Simulation summary

Zn4TeSe3 [P-43m], neutral Se vacancy, 32-atom cell, from the pure elements | PET-OMat-S (machine-learned potential) | ΔEf: 3.10 eV
SnNa4O4 [P-1, triclinic], neutral oxygen monovacancy (V_O) (site 3 of 4), pure-element reservoirs, 36-atom supercell | MACE-MPA-0 (machine-learned potential) | ΔEf: 3.27 eV